Cl1 O2 Sb1 Zn1 (P21/c); r²SCAN+rVV10; volume: 18.6 Å^3/atom
O13 P4 Y2 (C2/c); HSE; calculated E_g^dir: 7.49 eV
Cd1 Mg2 Se3 (Cc); r²SCAN with spin-orbit coupling; spin-orbit split-off energy Δ_SO (r2SCAN): 0.365 eV; VBM spin splitting (r2SCAN): 0.000 meV; linear spin-splitting coefficient at the valence band maximum (r2SCAN): 0.04 eV Å; Rashba character of the spin texture around the valence band maximum in r²SCAN: 0.00 %; r²SCAN spin-splitting energy ΔE at the CBM: 0.000 meV
B1 Lu1 Ni4 (P6/mmm); r²SCAN+rVV10; magnetic moment: 0.00 μB per atom